formula & system & functional & remark & result \\
\hline
WF6 on amorphous InGaZnO4 with 6.9 OH/nm² & coverage 0.86 per nm², intact & HSE06-D3//r2SCAN+rVV10 & not checked against measurements; one small patch, and a learned potential made the glass; the surface is metastable, as it has a lower form; a bond of the surface opens & adsorption energy, defined as E(adsorbate/surface) − E(surface) − E(free adsorbate) -2.08 eV \\
amorphous SiO2 film surface with an areal OH density of 4.1/nm² & reaction O-H* + RuCp2 → O-Ru(C5H5)* + CpH (RuCp2 = bis(cyclopentadienyl)ruthenium) at a full inhibitor layer of acetic acid (bound by AcOH + OH* → C2H3O2* + H2O; 3.4 per nm²), less one molecule per cell,, 1.45 nm² cell, gas at 10 Pa & transition-state theory on r2SCAN+rVV10 & not checked against measurements; one patch of a glass that a learned potential made; the slab has a lower form; with estimated vibrations & decadic logarithm of the rate constant for release of the gaseous product from the surface in s⁻¹ at 250 °C 6.5; log10 of the reactive sticking probability at 250 °C -21.4 \\
clean (0001) facet of Ru & reaction Hf(NMe2)4 → C8H23HfN4* + H* (by C-H scission; Hf(NMe2)4 = tetrakis(dimethylamido)hafnium) at a full inhibitor layer of methanesulfonic acid (bound by MeSO3H → CH3SO3* + ½ H2; 5.7 per nm²), less one molecule per cell,, 1.57 nm² cell & rev-vdW-DF2//r2SCAN+rVV10 & not checked against measurements; a product has no bond to the surface, and might desorb; the inhibitors move aside, over an unknown barrier & energy of the adsorbed products relative to the separated reactants -1.23 eV \\